r2SCAN gives La4MgAgZn2 [R-3m] a states at the Fermi level per eV per atom of its element (La 5d) of 1.45, a states at the Fermi level per eV per atom of its element (La 4f) of 0.11, a states at the Fermi level per eV per atom of its element (Ag 4d) of 0.13 and a states at the Fermi level per eV per atom of its element (Zn 3d) of 0.017. r2SCAN predicts that Cu5Zn8 [I-43m] has a states at the Fermi level of 0.15 per eV per atom.